DFT results

When CaMg14FeO16 in P4/mmm is calculated with r2SCAN+U, the largest spin moment within a sphere is 3.45 μB.
We ran r2SCAN+U on Co3Mn3Ti2O16 in Cm and found that its largest spin moment within a sphere is 2.61 μB.